Within rev-vdW-DF2//r²SCAN+rVV10, the reaction iPrOH → C3H7O* + H* (by C-H scission; iPrOH = isopropanol) on W(110) (clean surface) (slab cell with a surface area of 1.13 nm²) (remark: not checked against measurements) is found to have a reaction energy with the products still adsorbed, referenced to the separated reactants of -1.55 eV.

Within HSE06-D3(BJ)//r²SCAN+rVV10, the etch step (*Si)2(*SiH)GeH + HCl(g) → (*Si)(*SiH)GeHCl + *SiH (HCl breaking the Ge-Si back bond; Ge in place of the reacting Si atom) on H-terminated Si(100)-(2×1), one H per dimer atom (A = 1.18 nm² per surface cell) (remark: not checked against measurements) is found to have a reaction energy relative to the separated reactants of 0.14 eV.

the reaction Ru(acac)3* + H* → Ru(acac)2* + Hacac* on Ru(10-11) (Hacac: acetylacetone (enol), acac: acetylacetonate) was studied in rev-vdW-DF2 (remark: this method puts whole depositions too far uphill; close to its periodic image, so may depend on the cell's size), where its Δ_rE for separately adsorbed species equals 0.02 eV.

the reaction Ti(CH3CH(CH3)O)2* → Ti(CH3CH(CH3)O)* + CH3CH(CH3)O* on Si-terminated C49-TiSi2(021) (axes a < c < b) was studied in r²SCAN+rVV10//rev-vdW-DF2 (remark: this method puts whole depositions too far uphill; the surface itself rearranges), where its Δ_rE for separately adsorbed species equals -0.31 eV.

AlFI2(a) → AlI2(a) + F(a) on IrAl(110)-Al/Ir was studied in optB88-vdW//rev-vdW-DF2 (remark: this method puts whole depositions too far uphill), where its Δ_rE for separately adsorbed species equals 1.27 eV.

Within r²SCAN+rVV10//rev-vdW-DF2, I2* dissociation into 2 I* on the Si-terminated (112) surface of tetragonal WSi2 (remark: not checked against measurements) is found to have a Δ_rE for separately adsorbed species of -2.21 eV.

SiF4(ads) → SiF3(ads) + F(ads) on the Mo(110) surface was studied in optB88-vdW//rev-vdW-DF2 (remark: not checked against measurements), where its Δ_rE for separately adsorbed species equals -0.94 eV.

Within rev-vdW-DF2, surface decomposition of SiH2I2* to SiHI2* + H* on the Si termination of TaSi2(10-12) (remark: not checked against measurements) is found to have a Δ_rE for separately adsorbed species of -0.46 eV.